Computed values

bare W(110) slab, reaction Ru(acac)3 → Ru(acac)2* + acac* (Ru(acac)3 = tris(acetylacetonato)ruthenium), in-plane cell area 1.48 nm², pressure of the gas 10 Pa
functional: transition-state theory on optB88-vdW//r²SCAN+rVV10
remark: r2SCAN+rVV10 missed its lab check on sticking probabilities; a higher saddle may lie on the way; a lower path may exist; a structure isn't fully relaxed
common logarithm of the rate coefficient for the reverse process (per second) at 250 °C: 3.1

amorphous SiO2 surface with an OH density of 4.1 nm⁻², reaction O-[C3H9Si]* + TiBr4 → O-TiBr3* + [C3H9Si]Br at a full inhibitor layer of (dimethylamino)trimethylsilane (bound by SiMe3(NMe2) + H* → SiC3H9* + C2H7N; 2.8 per nm²), in-plane cell area 1.45 nm², pressure of the gas 10 Pa
functional: transition-state theory on r²SCAN+rVV10
remark: not checked against measurements; one patch of a glass that a learned potential made; the slab has a lower form; with estimated vibrations
Ea(from adsorbed state, 400 °C) in the Arrhenius rate law: 1.94 eV
log10 of the first-order pre-exponential factor for reaction of the adsorbed species in s⁻¹ at 400 °C: 12.1
base-10 logarithm of the unimolecular rate constant from the adsorbed state in s⁻¹ at 400 °C: -2.4
common logarithm of the rate coefficient for the reverse process (per second) at 400 °C: 1.5
log10 of the reactive sticking coefficient at 400 °C: -16.7

bare Ru(0001), reaction HfCl4 → HfCl3* + Cl* at a full inhibitor layer of (dimethylamino)dimethyl(octyl)silane (bound by SiMe2(nOct)(NMe2) → SiC12H28N* + ½ H2; 1.9 per nm²), less one molecule per cell,, 1.57 nm² cell, gas at 10 Pa
functional: transition-state theory on rev-vdW-DF2//r²SCAN+rVV10
remark: not checked against measurements; from a constrained structure, not a true saddle; the inhibitors move aside, over an unknown barrier; the rate leaves out the wait in a deeper state, so may be far too fast; the reference layer relaxed to a lower form; the top may be a constrained point on the way into the layer; with estimated vibrations
log10 of the site-normalized net reaction rate in s⁻¹ at 150 °C, with competing channels neglected: 4.1
log10 of the site-normalized net reaction rate in s⁻¹ at 250 °C, with competing channels neglected: 4.0
log10 of the site-normalized net reaction rate in s⁻¹ at 350 °C, with competing channels neglected: 3.7

amorphous HfO2 surface with an OH density of 6.7 nm⁻², reaction O-H* + MoO2Cl2 → O-MoO2Cl* + HCl at a full inhibitor layer of bis(dimethylamino)dimethylsilane (bound by SiMe2(NMe2)2 + H* → SiC4H12N* + C2H7N; 1.7 per nm²), less one molecule per cell,, in-plane cell area 1.19 nm², pressure of the gas 10 Pa
functional: transition-state theory on r²SCAN+rVV10
remark: not checked against measurements; a lower path may exist; from a constrained structure, not a true saddle; includes a rearrangement of the surface; one patch of a glass that a learned potential made; the top may be a constrained point on the way into the layer; with estimated vibrations
Ea(from adsorbed state, 400 °C) in the Arrhenius rate law: 0.85 eV
log10 of the first-order pre-exponential factor for reaction of the adsorbed species in s⁻¹ at 400 °C: 13.2
base-10 logarithm of the unimolecular rate constant from the adsorbed state in s⁻¹ at 400 °C: 6.8
common logarithm of the rate coefficient for the reverse process (per second) at 400 °C: 10.0
log10 of the reactive sticking coefficient at 400 °C: -0.3

a-Al2O3 with 7.2 F/nm², reaction F* + HfCl4 → Cl* + HfFCl3 at a full inhibitor layer of (dimethylamino)trimethylsilane (bound by SiMe3(NMe2) → SiMe3(NMe2)*; 0.9 per nm²), A = 1.11 nm² per cell
functional: optB88-vdW//r²SCAN+rVV10
remark: not checked against measurements; from a constrained structure, not a true saddle; one patch of a glass that a learned potential made; the slab has a lower form
TS energy relative to separated reactants: -0.75 eV
activation barrier relative to the adsorbed state: 0.66 eV
transition-state destabilization by the inhibitor (positive if raised), inhibited minus uninhibited surface at their respective best sites: -0.05 eV

TiN(111), with a full layer of O in the places of the next N, and H on one O in three, dicarbonyl(cyclopentadienyl)cobalt adsorbed, 0.93 nm² cell
functional: transition-state theory on optB88-vdW//r²SCAN+rVV10
remark: not checked against measurements
Arrhenius Ea for molecular desorption at 250 °C: 0.92 eV
common logarithm of k_des in s⁻¹ for the molecularly adsorbed species leaving intact at 150 °C: 6.7
common logarithm of k_des in s⁻¹ for the molecularly adsorbed species leaving intact at 250 °C: 8.8
common logarithm of k_des in s⁻¹ for the molecularly adsorbed species leaving intact at 350 °C: 10.2
common logarithm of k_des in s⁻¹ for the molecularly adsorbed species leaving intact at 450 °C: 11.2

hydroxylated wurtzite ZnO(0001), with 5.6 bridging OH per nm², reaction O-[C3H9Si]* + HfCl4 → O-HfCl3* + [C3H9Si]Cl at a full inhibitor layer of (dimethylamino)trimethylsilane (bound by SiMe3(NMe2) + H* → SiC3H9* + C2H7N; 2.8 per nm²), less one molecule per cell,, 1.44 nm² cell, gas at 10 Pa
functional: transition-state theory on ωB97M-V//r²SCAN+rVV10
remark: not checked against measurements; an unconfirmed saddle; other bonds change too; the polar slab has an unscreened field; with estimated vibrations
log10 of the site-normalized net reaction rate in s⁻¹ at 150 °C, with competing channels neglected: -16.4
log10 of the site-normalized net reaction rate in s⁻¹ at 250 °C, with competing channels neglected: -10.7
log10 of the site-normalized net reaction rate in s⁻¹ at 350 °C, with competing channels neglected: -6.9

bare Cu(111) slab, reaction C8H20NSi* → CH2* + C7H18NSi* at a full inhibitor layer of butyl(dimethylamino)dimethylsilane (bound by SiMe2(nBu)(NMe2) → SiC8H20N* + ½ H2; 1.3 per nm²), A = 1.48 nm² per cell
functional: r²SCAN+rVV10
remark: this method missed its lab check on layers' densities and losses; an unconfirmed saddle; other bonds change too; the saddle may be that of another motion
Ea: 1.65 eV

NH2/NH-terminated amorphous Si3N4 (4.3 NH2/nm², 4.3 NH/nm²), reaction Mo(CO)6 → Mo(CO)5* + CO at a full inhibitor layer of octylphosphonic acid (bound by OctPO3H2 + NH2* → PC8H18O3* + NH3; 4.3 per nm²), in-plane cell area 1.16 nm², pressure of the gas 10 Pa
functional: transition-state theory on HSE06-D3(BJ)//r²SCAN+rVV10
remark: not checked against measurements; from a constrained structure, not a true saddle; its edge-sharing tetrahedra may be unusually reactive; one patch of a glass that a learned potential made; other bonds change too; the slab has a lower form; with estimated vibrations
base-10 logarithm of the unimolecular rate constant from the adsorbed state in s⁻¹ at 250 °C: -72.7